Crystal	Case	Theory	Remark	C_Q (e²qQ/h) of ¹⁷O [MHz]	ηQ
low-density a-InGaZnO4 (ρ = 5.53 g/cm³)	O atom (bonded to 3 In and 1 Zn; 2.50 Å from the defect) at an O vacancy (charge +2; the missing O was bonded to 3 In; nearest metals In at 2.3 Å, In at 2.4 Å, In at 3.0 Å, Ga at 3.5 Å and In at 3.6 Å)	r²SCAN	such values missed their lab check; a learned potential made the glass; includes a lasting rearrangement of the glass; the sign means little, as η is near 1	-1.71	0.95